- LaRh2Si2O (I4/mmm): SevenNet-l3i5 (machine-learned potential) bulk modulus 155 GPa
- ZrMnZn3Hg (R3m): r2SCAN density of states within about 0.4 eV of the Fermi level 0.586 states/eV per atom, spin polarisation near the Fermi level -28.87 %, largest spin moment on one atom 3.810 μB
- Ga4Se4TeS (Imm2), 1 + 1 superlattice: r2SCAN density 4.412 g/cm³, mean distance to the nearest neighbour 2.381 Å, lattice constant a 7.031 Å, lattice constant b 7.317 Å, lattice constant c 11.04 Å, mean distance from Te to its 2 nearest neighbours 2.561 Å
- Rb2Al2BiAsH2 (Pc), 2 + 2 superlattice: PET-MAD-S 1.6+D3(BJ) (machine-learned potential) volume 25.4 Å³/atom
- In4TeS (Amm2): HSE06 energy of formation -0.24 eV/atom
- Co4PtNi (P6/mmm): PBEsol energy of formation 0.03 eV/atom
- SiGeS4 (Pc), 2 + 2 superlattice: PET-OMat-S (machine-learned potential) bulk modulus 21 GPa
- Cu2AuGaSe2S2 (P-42m), 2 + 2 superlattice: MACE-MPA-0 (machine-learned potential) bulk modulus 63 GPa
- LiCa2CuO4 (P4/mmm): PBEsol volume 11.3 Å³/atom
- Zr4MnFeZn2 (P4/mmm), 1 + 1 superlattice: SevenNet-l3i5 (machine-learned potential) volume 17.7 Å³/atom
- ZrRu2Si2 (I4/mmm): AM05 density of states within about 0.4 eV of the Fermi level 0.451 states/eV per atom
- Ni2AlB2 (Cmmm): LDA density of states within about 0.4 eV of the Fermi level 0.264 states/eV per atom
- AgCuAl2Se2Te2 (C2): PET-OMat-S+D3(BJ) (machine-learned potential) volume 25.5 Å³/atom
- Pd2TeSeS2 (P2_1), 2 + 2 superlattice: PBEsol mean distance from Se to its 3 nearest neighbours 2.384 Å, mean distance from Te to its 3 nearest neighbours 2.541 Å
- Mg4S2SeTe (P-4m2): MS0 energy of formation -1.36 eV/atom
- AlGa (Amm2), 1 + 1 superlattice: PET-MAD-S 1.6 (machine-learned potential) volume 17.6 Å³/atom
- YZn2Ga2 (P4/nmm): r2SCAN volume 17.9 Å³/atom
- CoNiIr4Si4 (P-3m1), 2 + 2 superlattice: HSE06 calculated band gap 0.00 eV
- TlInSn2Bi2 (Pm), 1 + 1 superlattice: HSE06 calculated band gap 0.00 eV
- Cu4Ge2Se3S3 (Pmm2), 1 + 1 superlattice: SCAN (remark: doubtful: it includes the strain energy of another functional's geometry) energy of formation -0.33 eV/atom
- Cs2Zn2AsP (P-6m2), 1 + 1 superlattice: SCAN+rVV10 volume 29.0 Å³/atom
- Cu3Ag3Al2 (Pmm2), 1 + 1 superlattice: r2SCAN density of states within about 0.4 eV of the Fermi level 0.299 states/eV per atom
- ScInN2 (P-4m2), 1 + 1 superlattice: r2SCAN volume 15.1 Å³/atom
- KRbCu2C4 (P4/mmm), 2 + 2 superlattice: LDA hole mass (harmonic mean over directions) 1.082 m_e